Compound & Symmetry & Theory & Mass density [g/cm³] & Energy above the convex hull of competing phases [meV atom⁻¹] & Cohesive energy [eV atom⁻¹] & experiment \\
\hline
aluminum antimonide (AlSb) & No. 136 & r²SCAN+rVV10 & 4.03 & 84 & 3.42 & AlSb (zincblende, F-43m): density = 4.3 g/cm³ (300 K), cohesive energy = 165 kcal/mol \\